amorphous InGaZnO4 (cooled at 3 K/ps), In atom (with a share of the trapped electrons; neighbours O at 2.06, 2.11, 2.14 and 2.25 Å; nearest metal Ga at 2.77 Å; 1.98 Å from the defect) at an O vacancy (charge 0; the missing O was bonded to 2 In, 1 Ga and 1 Zn; nearest metals Ga at 1.5 Å, Zn at 1.8 Å, In at 2.0 Å, In at 2.5 Å and Zn at 3.3 Å); r2SCAN (remark: a learned potential made the glass); Δn$_{s}$ in the atomic sphere relative to the same atom without the defect 0.05